DFT results

HSE06 run on K2NaI3 (Immm) finished: cell parameter a = 4.862 Å, lattice constant b = 6.992 Å, cell parameter along the c axis = 14.73 Å, crystal density = 3.195 g/cm³, average nearest-neighbor distance ⟨dNN⟩ = 3.396 Å, shortest interatomic contact = 3.307 Å
r²SCAN run on Cr6GaGe (Pm-3), tin incorporated on the gallium sublattice (SnGa), 1 of 4 replaced finished: cell parameter a = 4.577 Å, average distance from the dopant site to its 12 nearest neighbors = 2.636 Å, relative variation of the volume per atom = 1.834 %
r²SCAN run on RuWO5 (Pmma) finished: cell parameter a = 6.882 Å, lattice constant b = 3.727 Å, cell parameter along the c axis = 6.207 Å
r²SCAN run on AlB2N3 (Pm), sulfur incorporated on the nitrogen sublattice (SN) (site 4 of 6), 1 of 36 replaced finished: cell parameter a = 4.940 Å, lattice constant b = 2.737 Å, cell parameter along the c axis = 6.682 Å, average distance from the dopant site to its 4 nearest neighbors = 2.040 Å, relative variation of the volume per atom = 2.654 %